formula	symmetry	method	remark	CBM effective mass [mₑ]
tetragonal Al4AsSb3	P-4m2, No. 115	DFT-r2SCAN	-	0.21
orthorhombic Li2SnO3	Cmc21, No. 36	mTASK	-	0.65
NaCd2InSe4	I-42m	HLE16	-	0.27
monoclinic Sr3NF3	P21/m, No. 11	DFT-PBEsol	-	0.44
cubic NaLuRuH6	F-43m, No. 216	r²SCAN+SOC	-	0.65
tetragonal Na3TaSe4	I-42m, No. 121	SCAN	-	1.06
trigonal HgZn2S2Te	P3m1, No. 156	DFT-r2SCAN	doubtful: the gap is so narrow that the bands may be inverted	0.08
cubic KLiO	F-43m, No. 216	DFT-HSE06	-	0.47
tetragonal BiSbNb2O8	I-4, No. 82	MS-B86bl	-	0.95
CaMg3O2S2	C2	DFT (LDA)	-	0.28
monoclinic Ba2SrPbTe2S2	P2/m, No. 10	AM05	doubtful	0.48
orthorhombic Ba2SrO3	Immm, No. 71	PBEsol+D3(BJ)	-	0.47
orthorhombic BeZn3S2Se2	Amm2, No. 38	WC	-	0.17
rhombohedral ZnAl4As4S	R3m, No. 160	DFT-PBEsol	doubtful	0.16
monoclinic Sn4PbGeS2Te4	Cm, No. 8	DFT-r2SCAN	-	0.21
monoclinic Na2Ge2O5	C2/m, No. 12	LDA+U	-	0.32